Simulation summary

compound & case & functional & remark & initial-state Bader charge of Cu (no core hole) [e] & Bader atomic charge q(Cu) in the core-hole final state, hole charge counted [e] \\
\hline
clean Cu(111) surface & surface Cu atom (bonded to 9 Cu, and to Ge of the adsorbate; level with the adsorbate-free surface's top heavy atom) beside intact adsorbed GeH2, 1.14 nm⁻² coverage & r2SCAN on r2SCAN+rVV10 geometries & at best metastable, as a reacted form is lower & -0.09 & 0.41 \\